Simulation summary

Task: estimate the HSE result for an O vacancy in amorphous InGaZnO4 of low density (5.53 g/cm³) (168-atom sample no. 6) (remark: a learned potential made the glass; not checked against measurements).
Answer: migration energy for long-range transport measured from the global-minimum site, charge state +2 1.33 eV